First-principles data

otherwise uncovered Si0.5Ge0.5(001)-2×1, commensurate with the silicon lattice at −2.0% strain, reaction SiCl3* → SiCl2* + Cl* (decomposition of an adsorbed fragment; the group's Cl moves to a surface Si atom that is two bonds from its site, and its Si atom bonds to a surface Ge atom that is two bonds from its site) at the two atoms of one dimer (Si-SiCl3 and Si-Cl), lateral cell area of 2.36 nm² | transition-state theory on RPBE//r2SCAN+rVV10 (remark: r2SCAN+rVV10 missed its lab check on barriers; a state with two lone dangling bonds may have a lower, spin-polarized form; one random arrangement of the alloy; the reference surface relaxed to a lower form) | log k (base 10, s⁻¹), 400 °C: 7.9 | log k (base 10, s⁻¹), 600 °C: 9.1 | log k (base 10, s⁻¹), 800 °C: 9.9 | log k (base 10, s⁻¹), 1000 °C: 10.4
melt-quenched amorphous InGaZnO4 (quench rate 3 K/ps), 13 O atoms (those within 4 Å of the defect) at an O vacancy (charge 0; the missing O was bonded to 2 Ga and 1 Zn; nearest metals Ga at 1.4 Å, Zn at 1.4 Å, Ga at 2.1 Å, Zn at 3.5 Å and Zn at 3.6 Å) | r2SCAN (remark: not checked against measurements; a learned potential made the glass) | initial-state ⟨EB(defect) − EB(no defect)⟩ for the O 1s level of the same atoms: -0.14 eV
bare TiN(100), chlorotrimethylsilane adsorbed, 1.16 nm² cell | transition-state theory on r2SCAN+rVV10 (remark: not checked against measurements; its electronic state is in doubt) | Arrhenius activation energy of molecular desorption at 250 °C: 0.61 eV | lg(A/s⁻¹) for desorption of the undissociated molecule, T = 250 °C: 16.2 | base-10 logarithm of the rate constant for desorption of the intact molecule in s⁻¹ at 150 °C: 8.9 | base-10 logarithm of the rate constant for desorption of the intact molecule in s⁻¹ at 250 °C: 10.3 | base-10 logarithm of the rate constant for desorption of the intact molecule in s⁻¹ at 350 °C: 11.2 | base-10 logarithm of the rate constant for desorption of the intact molecule in s⁻¹ at 450 °C: 11.9
SiO2(101) (α-cristobalite, 4.9 single Si-OH/nm²), ordered monolayer of the silanetriol C11H26O4Si (O-H* + R-Si(OH)3 → O-Si(OH)2R* + H2O, R = 11-hydroxyundecyl), grafting density 4.9 molecules/nm², 2 per simulation cell | r2SCAN+rVV10 on rev-vdW-DF2 geometries (remark: not checked against measurements; the silanes aren't cross-linked) | reaction energy per molecule relative to the uncoated surface and gas-phase molecules (negative = favorable): -1.72 eV
bare Ru(0001) surface, band of the Al-Cl stretch of Cl bonded to Al (one mode per cell) at the reacting site after the step AlCl3 → AlCl2* + Cl*, A_cell = 1.0 nm² | PBEsol (remark: such values missed their lab check in r2SCAN+rVV10; the product may have lower forms) | harmonic vibrational frequency: 540 cm⁻¹
polar orthorhombic (Pca21) Hf0.75Zr0.25O2 with Sc on 6.25% of the cation sites and compensating vacancies on 1.56% of the O sites, stress-free, one quasi-random Hf23Zr7Sc2O63 cell | PBEsol (remark: not checked against measurements) | mean optical dielectric constant: 5.18
the reaction Ta(CH3CH(CH2)CH3)(CH3)3Cl* + H* → Ta(CH3)3Cl* + CH3CH(CH3)CH3* on Al-terminated Al3Ta(110) | RPBE//rev-vdW-DF2 (remark: this method puts whole depositions too far uphill) | reaction energy at infinite separation of the adsorbed species: -2.18 eV
oxidation of the Si–Ge bond in the SiGe cluster model Si(GeH3)(OH)2-GeH3 by HOCl in aqueous solution, reactants plus 3 explicit H2O, etchant conc. 1 M, multistep oxidative route | ωB97M-V/C-PCM//B3LYP-D4 (remark: this method missed its lab check) | free energy of the pre-reaction complex with respect to the isolated reactants at 25 °C: 20.7 kJ mol⁻¹ | ΔGIM relative to the sum of the isolated reactants (adduct intermediate, T = 25 °C): 77.9 kJ mol⁻¹ | Gibbs energy of the second transition state relative to the separated reactants (Ge-O forms, Si-Ge breaks and O-Cl breaks, 25 °C): 95.4 kJ/mol | relative Gibbs energy of the post-reaction complex (25 °C, separated reactants as zero): -376.8 kJ mol⁻¹
amorphous MoO3 with 4.1 OH per nm² (a model of molybdenum's native oxide), MoOCl4 adsorbed, 1.46 nm² cell, gas at 10 Pa | transition-state theory on ωB97M-V//r2SCAN+rVV10 (remark: not checked against measurements; one patch of a glass that a learned potential made) | log10(equilibrium coverage) of the molecularly adsorbed species at 250 °C, as a fraction of sites and with reactions neglected: -5.6
gaseous Si(SiCl3), name: (trichlorosilyl)silicon | binary-encounter-Bethe (BEB) theory on Hartree-Fock orbitals with an ωB97M-V threshold (remark: not checked against measurements) | total electron-impact ionization cross section at 8 eV: 0.0768 Å² | total electron-impact ionization cross section at 10 eV: 0.564 Å² | total electron-impact ionization cross section at 12 eV: 1.34 Å² | total electron-impact ionization cross section at 15 eV: 3.08 Å² | total electron-impact ionization cross section at 20 eV: 6.86 Å² | total electron-impact ionization cross section at 30 eV: 11.7 Å²
substitutional S on the Sn site in freestanding 1T-SnS2 monolayer | r2SCAN+rVV10 with spin–orbit coupling (remark: one charge is never the lowest in HSE06 (negative U); such values missed their lab check) | transition level ε(2+/+) measured from the VBM: 0.18 eV | transition level ε(2+/+) measured down from the CBM: 1.78 eV | vacuum-referenced (+2/+1) charge transition level: -6.93 eV | transition level ε(+/0) measured from the VBM: -0.11 eV | transition level ε(+/0) measured down from the CBM: 2.06 eV | vacuum-referenced (+1/0) charge transition level: -7.22 eV
HCOOH on wurtzite-type ZnO(10-10) bearing 3.0 singly coordinated OH, 3.0 bridging OH and 3.0 molecular H2O per nm², coverage 0.75 × 10¹⁴ cm⁻², molecular state | r2SCAN+rVV10 (remark: at best metastable, as a reacted form is lower in r2SCAN+rVV10) | shortest O-H···O hydrogen bond length, from the adsorbate's H to the acceptor: 1.46 Å | largest change in O-H bond length on adsorption: 0.082 Å | largest change in C-O bond length on adsorption: -0.052 Å | largest change in C-H bond length on adsorption: 0.001 Å
a-Al2O3 (7.2 OH/nm²), reaction [C5H7O2]* + Mo(CO)6 → [C5H7O2]Mo(CO)5* + CO at a full inhibitor layer of acetylacetone (enol) (bound by Hacac + OH* → C5H7O2* + H2O; 3.6 per nm²), slab cell with a surface area of 1.11 nm² | r2SCAN+rVV10 (remark: one patch of a glass that a learned potential made; the slab has a lower form) | transition-state Bader charge of the reacting O atom: -1.22 e | transition-state Bader charge of the reacting Mo atom: 1.46 e | transition-state Bader charge of the reacting C atom: 1.16 e
ZnO:S (P63mc, [S] = 2.6×10²¹ cm⁻³, 6.25% of O sites), non-SOC calculation, ordered array of neutral impurities, host at its undoped r2SCAN lattice constants | HSE06 on r2SCAN geometries (remark: not checked against measurements) | dopant scattering strength for electrons 1.05 eV from the band edge at scattering vector 0.60 Å⁻¹, as rms matrix element times cell volume: 42 eV Å³
gas-phase reaction MoH2Cp2 + Si(OH)4 → MoH2(OSi(OH)3)Cp + CpH, second reactant: a molecular model of a silanol, in a model with no Si-H; surface modeled: silica | ωB97X-D3(BJ) | change in entropy from reactants to products at 298 K and 1 bar: 34.8 J/(mol K) | change in zero-point energy on reaction: -5.7 kJ mol⁻¹
amorphous mixed oxide of indium, gallium and zinc in the atomic proportions 4:2:3, O vacancy (charge +1; the missing O was bonded to 2 In and 1 Zn; nearest metals In at 2.0 Å, Zn at 2.1 Å, In at 2.2 Å, Ga at 3.5 Å and In at 3.5 Å) | r2SCAN (remark: not checked against measurements; a learned potential made the glass; it may ionize in a larger cell; this form is never the stable one in HSE06) | standard deviation σ of the entire In, Ga and H hyperfine pattern in ESR: 349.7 mT | overall ESR hyperfine broadening from In, Ga and H nuclei (standard deviation σ, single dominant nucleus excluded): 113.6 mT | unpaired-spin participation ratio relative to the cell size (about 170 atoms): 0.064
Al(CH3)ClF* → Al(CH3)Cl* + F* on the Al-terminated Al3Ti(110) surface | RPBE//rev-vdW-DF2 | activation energy (Ea) relative to the adsorbed reactant state: 0.54 eV | transition-state level on the energy profile, with the gas-phase reactant as zero: -0.52 eV
P63mc 4H-SiC with 6.25% B occupancy of the Si sublattice (3.0×10²¹ cm⁻³), periodically repeated neutral dopants, h site coordinated by 4 C, r2SCAN lattice constants of the pristine host, site symmetry 3m, no SOC | r2SCAN (remark: not checked against measurements; another form is close in energy, and other methods may prefer it) | change in VBM energy due to doping, with the host atom cores as reference: 0.316 eV | VBM spectral weight: 86 % | boron character of the valence band edge: 3.6 % | ΔEC on doping (host-core aligned): 0.237 eV | remaining spectral weight at the bottom of the conduction band: 99 % | B character at the bottom of the conduction band: 0.6 %
Ta (Im-3m), W migration by the vacancy mechanism, path: the lowest for long-range travel, on Ta's site, paired with a vacancy of Ta | PBEsol (remark: this method missed its lab check) | migration volume (positive if pressure raises the barrier): 0.7 Å^3 | minimum ∂Em/∂ε_biax over orientations, (110) plane, tensile strain positive: -26 meV/% | highest slope of migration energy vs. tensile biaxial strain in the (110) plane among hop orientations: 8 meV/% | strain sensitivity of the diffusion (migration) barrier, ∂Em/∂ε, uniaxial stress along [100], tension positive: -2 meV/%
gaseous FeF2(CO)4⁺, sextet, cation of: tetracarbonyldifluoroiron | PBE0-D3(BJ)//ωB97X-D3(BJ) (remark: a ground state's spin is unsure) | spin-state splitting E_doublet − E_sextet (electronic energies): 0.32 eV
the reaction Mo(EtCp)2* + O* → Mo(cyclo[C(CHCH3)CHCHCHCH])(EtCp)* + OH* on Mo(110) | RPBE//rev-vdW-DF2 (remark: the barrier may be too low, as DFT didn't follow the whole path) | ΔE‡ from the separately adsorbed reactants: 2.21 eV
gas-phase dissociative electron attachment e⁻ + AlCl(NEt2) → AlCl⁻ + NEt2 | B2GP-PLYP-D3(BJ)//ωB97X-D3(BJ) (remark: not checked against measurements) | thermochemical onset at 0 K: 1.82 eV
amorphous In-Zn-O with In:Zn = 1:1, O atom (neighbours In at 1.97 Å (which has 5 O), In at 2.08 Å (6 O), In at 2.12 Å (6 O); 3.8 Å from the defect) at an O vacancy (charge +2; the missing O was bonded to 3 In and 1 Zn; nearest metals In at 2.1 Å, Zn at 2.5 Å, In at 2.6 Å, In at 2.6 Å and In at 3.5 Å) | r2SCAN (remark: not checked against measurements; a learned potential made the glass; includes a lasting rearrangement of the glass; without the cell's charged background, about 0.2 eV higher per unit of positive charge; with the core hole its sign may differ) | ΔEB(O 1s, initial state) with respect to the pristine-film O average: -0.41 eV | defect-induced initial-state shift in the O 1s binding energy of the same atom: -0.55 eV
bare Co(0001), ordered monolayer of the carboxylic acid C9H18O2 (R-COOH → RCOO* + ½ H2, R = octyl), 3.81 molecules per nm², 1 per cell | BEEF-vdW on rev-vdW-DF2 geometries (remark: not checked against measurements; uncertain by about 0.2 μB) | adsorption-induced change in the spin magnetic moment of the ferromagnetic slab: 0.0 μB per molecule